First-principles data

When V2CO (I41/amd) (on the lattice of Ti2CO) is calculated with HSE06, the calculated VBM–CBM gap is 0.0 eV.
We ran DD-r2SCANH on ScAg₂NaCl₆ (R3̄) (ε = +2% along [11̄00], all other strain components zero) (remark: doubtful: differences from other cells or methods may come from unequal k-meshes, smearings or other settings) and found that its calculated VBM–CBM gap is 6.0 eV.